We ran PBEsol + Kubo-Greenwood on randomly located oxygen interstitial defects (O_i) in nickel disilicide (NiSi2) (Fm-3m, no. 225) (c = 5.8/100 per lattice site, no phonons, direction-averaged) (remark: not checked against measurements; not fully relaxed) and found that its residual electrical resistivity is 121 micro-ohm cm and its ratio of residual resistivity ρ_0 to defect content is 21 μΩ cm per % of sites.